crystal & symmetry & system & measured & functional & result \\
\hline
LiPaUO6 & #15 & - & - & DD-r2SCANH with spin-orbit coupling & E_g^dir − E_g (DD-r2SCANH) 0.04 eV \\
LaNiInRuO6 & #14 & - & - & r2SCAN+U & V/N 12.4 Å3/atom \\
MnCu7Al2Si2 & #13 & - & - & r2SCAN meta-GGA & enthalpy of formation 0.03 eV/atom \\
Au2RuO5 & #11 & - & - & r2SCAN meta-GGA & V/N 14.9 Å3/atom \\
AcMnN2 & #122 & - & - & r2SCAN meta-GGA & V/N 15.0 Å3/atom \\
NiAs-type magnesium telluride & #194 & - & MgTe (phase not stated): cohesive energy 571 kJ/mol (heats of formation); MgTe (wurtzite, P63mc): density 3.85 g/cm³ & r2SCAN+rVV10 & mass density 4.62 g cm⁻³; energy above the convex hull of competing phases 304 meV atom⁻¹; E_coh per atom 2.89 eV/atom; DOS at E_F 0.23 per eV per atom \\
Ti2V5Al & #123 & - & - & r2SCAN meta-GGA & V/N 15.3 Å3/atom \\
ZnSc2S4 thiospinel & - & - & - & r2SCAN meta-GGA & incompressibility 82 GPa \\
SnMoO4 & Pmn21 & - & - & r2SCAN+U & V/N 11.8 Å3/atom \\
lithium barium orthosilicate & #185 & - & - & r2SCAN meta-GGA & energy liberated by reaction with solid H2O 0.10 eV per molecule; first-step gravimetric water uptake from ice, relative to the starting solid 11.1 % \\
YMn3O5 & R3m & - & - & HSE06 hybrid DFT & calculated minimum direct energy gap 1.88 eV \\
BaCaPd2O5 & #2 & - & - & r2SCAN meta-GGA & calculated E_gap 0.84 eV \\
W7Ge3 & #84 & - & - & r2SCAN meta-GGA & mass density 16.18 g cm⁻³; energy above the convex hull of competing phases 294 meV atom⁻¹; E_coh per atom 6.45 eV/atom; DOS at E_F 0.49 per eV per atom \\
CsMgMnBi2 & #119 & - & - & r2SCAN meta-GGA & incompressibility 20 GPa \\
Cs2IF & #166 & - & - & r2SCAN meta-GGA & incompressibility 15 GPa \\
La2MgSnTe6 & #11 & - & - & r2SCAN+rVV10 & net spin moment 0.00 μB/atom \\
copper(I) selenide & #96 & - & - & derived from r2SCAN and from the RPA on formation and cohesion (on r2SCAN's orbitals) & ΔE_f(RPA) − ΔE_f(DFT) -0.07 eV/atom \\
Ga7B3 & #12 & - & - & r2SCAN meta-GGA & net spin moment 0.00 μB/atom \\
chalcopyrite zinc tin arsenide & - & - & Young's modulus 97.7 GPa & r2SCAN+rVV10 & shear modulus G 36 GPa; modulus of elasticity 90 GPa \\
Al2Ge2O7 & #2 & - & - & r2SCAN meta-GGA & incompressibility 226 GPa \\
Fe3SiC & #63 & - & - & DFT (PBEsol) & V/N 9.8 Å3/atom \\
YSc3Fe6Si2 & P3m1 & u: 6.2, j: 0.6, double counting: fixed, bands: pbesol, kelvin: 600 & - & PBEsol+DMFT at 600 K with U = 6.2 eV, J = 0.6 eV and a fixed double counting & spectral weight on magnetic ions normalised to the total at the poorer edge of the DMFT energy gap, assigned 0 if there is no gap or a broad band sets it 0.00 % \\
Cu3Ge2Sb5 & R-3m & - & - & r2SCAN+rVV10 & mass density 6.68 g cm⁻³; energy above the convex hull of competing phases 38 meV atom⁻¹; E_coh per atom 3.41 eV/atom; DOS at E_F 0.18 per eV per atom \\
LaAg3Sb2 & #187 & - & - & r2SCAN+rVV10 & enthalpy of formation -0.39 eV/atom \\
Zr2Ta2Os3Zn & R-3m & - & - & r2SCAN meta-GGA & mass density 14.41 g cm⁻³; E_coh per atom 7.02 eV/atom; DOS at E_F 0.589 per eV per atom \\
CoV2O5 & #15 & - & - & r2SCAN+U & enthalpy of formation -2.15 eV/atom \\
BaNi2O2 & #141 & - & - & r2SCAN meta-GGA & incompressibility 81 GPa \\
MnGaO3 & #62 & - & - & r2SCAN meta-GGA & enthalpy of formation -2.03 eV/atom \\
Ag2Se3 & R-3m & no spin & - & r2SCAN+rVV10 & enthalpy of formation -0.05 eV/atom \\
AuSbO & P21/m & - & - & r2SCAN+rVV10 & net spin moment 0.00 μB/atom \\
Y2GeTe4 & #5 & - & - & r2SCAN+rVV10 & mass density 5.55 g cm⁻³; energy above the convex hull of competing phases 43 meV atom⁻¹; E_coh per atom 4.43 eV/atom \\
PbTa2S7 & #11 & - & - & r2SCAN+rVV10 & mass density 6.10 g cm⁻³; E_coh per atom 4.98 eV/atom; DOS at E_F 0.202 per eV per atom \\